Calculated properties

HfF₄(100), ligand transfer F* + TiCl4 → Cl* + TiFCl3, which hands Cl to a top Hf atom (originally bonded to 6 F), in-plane supercell area: 1.52 nm2
functional: r²SCAN+rVV10
length of the new Cl-Hf bond in the product: 2.30 Å